Simulation summary

crystal; space group; case; method; result
CuLaOS; P4/nmm, tetragonal; -3% strain applied along the [110] axis; DFT-PBEsol; "lowest optical phonon at the zone centre (negative if imaginary) 65.59 cm⁻¹; mean electronic relative permittivity 7.614; long-wavelength refractive index (mean over directions) 2.759"
B2 AlCo; Pm-3m, cubic; uniaxially strained by +2% along [111], zero transverse strain; DFT-PBE; lowest optical phonon at the zone centre (negative if imaginary) 297.6 cm⁻¹
HfVTi2O8; P422; -; PET-OMat-S (machine-learned potential); lowest optical phonon at the zone centre (negative if imaginary) 79.07 cm⁻¹
HfPtS4; P2/m; +0.75% biaxial strain in the (100) plane; SevenNet-0+D3(BJ) (machine-learned potential); lowest optical phonon at the zone centre (negative if imaginary) 42.69 cm⁻¹
Al2ScIn2N5; R3m, rhombohedral; -; PET-OMat-S (machine-learned potential); lowest optical phonon at the zone centre (negative if imaginary) 59.02 cm⁻¹
Al3NAsSb; P3m1; -; DFT (LDA); lowest optical phonon at the zone centre (negative if imaginary) 47.82 cm⁻¹
MgZnO2; P4/mmm; -1.6% uniaxial strain along [110]; DFT-PBE; "lowest optical phonon at the zone centre (negative if imaginary) 171.7 cm⁻¹; mean electronic relative permittivity 4.288"
InGa2SbAs2; P3m1, trigonal; -; PET-OMAD-S (machine-learned potential); lowest optical phonon at the zone centre (negative if imaginary) 38.80 cm⁻¹
MoTe2; -; 2D sheet, under an in-plane biaxial strain of -2.4%; PET-OMat-S (machine-learned potential); lowest optical phonon at the zone centre (negative if imaginary) 115.2 cm⁻¹
ZrTi2CaO6; Fm-3m, cubic; -; SevenNet-l3i5 (machine-learned potential); lowest optical phonon at the zone centre (negative if imaginary) -315.9 cm⁻¹
NaAsNCl; R3m, rhombohedral; -; PET-MAD-S 1.6 (machine-learned potential); lowest optical phonon at the zone centre (negative if imaginary) 98.45 cm⁻¹
MoWO6; P4mm, tetragonal; under 9 GPa; DFT-PBEsol; lowest optical phonon at the zone centre (negative if imaginary) -257.3 cm⁻¹